Calculated properties

Q: What does HISS give for interstitial H near the a-ZrO₂/a-Al₂O₃ interface (z = 1.6 Å into a-ZrO₂ (z = 0 at interface 2), nearest bonded atoms 1 O at q = +1 and 2 Zr at q = -1) (remark: one site in one model; the H stays a proton, with its electrons on the stack's own atoms; its depth differs with its charge; the same calculation in HSE06 missed its lab check)?
A: The effective correlation energy U (charge 0) is -2.69 eV.

Q: What does TASK give for interstitial O near the a-HfO₂/a-InGaZn₄O₇ interface (2.4 Å deep in the a-HfO₂ layer measured from interface 1, with bonds to 3 Hf and 1 O when charged +2, and to 4 Hf when charged -2) (remark: one site in one model; the defect moves or rebonds away from this site; its depth differs with its charge; the same calculation in HSE06 missed its lab check)?
A: The effective correlation energy U (charge +1) is -1.50 eV.

Q: What does TASK give for oxygen vacancy near the interface of (11̄00)-oriented GaN with SiO₂ (5.4 Å deep in the a-SiO₂ layer measured from interface 1, bonded to 2 Si) (remark: one site in one model; the same calculation in HSE06 missed its lab check)?
A: The effective correlation energy U (charge +1) is -1.49 eV.

Task: estimate the HSE06 result for Si-site Zn near the a-SiO₂/a-InGaZnO₄ interface (1.1 Å deep in the a-SiO₂ layer measured from interface 1, bonded to 4 O) (remark: one site in one model; includes a wider rearrangement of the stack; involves a charge at which the stack's own anions bond to each other; not converged with the cell's size; this method missed its lab check).
Answer: effective correlation energy U (charge +1) 0.57 eV, effective correlation energy U (charge 0) 0.72 eV and effective correlation energy U (charge -1) -0.12 eV

Q: What does HSE06+D3(BJ) give for a Mo vacancy near the interface of amorphous SiO₂ on monolayer MoS₂ (3.1 Å into monolayer MoS₂ from interface 1, site bonded to 6 S) (remark: one site in one model; includes a wider rearrangement of the stack; the carrier is trapped on other atoms nearby; a broken-symmetry spin state; this method missed its lab check)?
A: The effective correlation energy U (charge 0) is 0.97 eV and the effective correlation energy U (charge -1) is 0.27 eV.

Q: What does HSE06 give for interstitial oxygen near the interface between SiO₂ and Si(111) (Δz = 0.7 Å into Si from interface 2, 2 Si bonded in the 0 state, 2 Si in the -2 state) (remark: one site in one model; its rebonding leaves an atom further out short of a bond; the defect moves or rebonds away from this site; its depth differs with its charge; this method missed its lab check)?
A: The effective correlation energy U (charge -1) is -1.88 eV.

Task: estimate the r2SCAN result for an O vacancy near the interface of SiO2 on Si0.75Ge0.25(110) strained to Si (0.3 Å into the amorphous SiO2 from interface 1, at a site bonded to 2 Si) (remark: one site in one model; includes a wider rearrangement of the stack; the same calculation in HSE06 missed its lab check).
Answer: effective correlation energy U (charge 0) 4.24 eV and effective correlation energy U (charge -1) -1.50 eV

Task: estimate the r2SCAN result for an O vacancy near the SiO₂/4H-SiC(11̄00) interface (5.5 Å deep in the a-SiO₂ layer measured from interface 1, bonded to 2 Si) (remark: one site in one model; the same calculation in HSE06 missed its lab check).
Answer: effective correlation energy U (charge +1) -0.45 eV

Q: What does HSE06 give for interstitial O near the a-HfO₂/a-SiO₂ interface (z = 3.4 Å into a-HfO₂ (z = 0 at interface 2), nearest bonded atoms 2 O at q = +2 and 4 Hf at q = -2) (remark: one site in one model; not converged with the cell's size; its depth differs with its charge; this method missed its lab check)?
A: The effective correlation energy U (charge +1) is -1.22 eV.

Q: What does r2SCAN give for O-site N near the a-Al₂O₃/a-InGa₃Zn₂O₈ interface (interface 1, depth 2.5 Å into a-InGa₃Zn₂O₈, CN(Ga) = 2, CN(Zn) = 2) (remark: one site in one model; includes a wider rearrangement of the stack; the same calculation in HSE06 missed its lab check)?
A: The effective correlation energy U (charge 0) is -0.10 eV.

Task: estimate the HSE06 result for a-In-Zn-O (In:Zn = 1:5) containing an O_i defect (site that relaxes to a peroxide ion in charge state 0, with one O bonded to two In at 2.16 and 2.21 Å and the second O to two Zn at 1.97 and 2.00 Å) (remark: a learned potential made the glass; not checked against measurements, and a related check on crystals missed; a single hole may be bound too weakly; one site in one model; includes a lasting rearrangement of the glass; a lower form of another sort isn't counted).
Answer: effective correlation energy U -0.57 eV

Task: estimate the HISS result for an Al-vacancy defect near the interface of pseudomorphically strained Al₀.₂₅Ga₀.₇₅N on GaN(0001) (d = 4.2 Å from interface 1 into Al₀.₂₅Ga₀.₇₅N, the Ga face (0001) of GaN against Al₀.₂₅Ga₀.₇₅N, 4-fold N coordination) (remark: one site in one model; the defect moves or rebonds away from this site; the same calculation in HSE06 missed its lab check).
Answer: effective correlation energy U (charge +3) 1.00 eV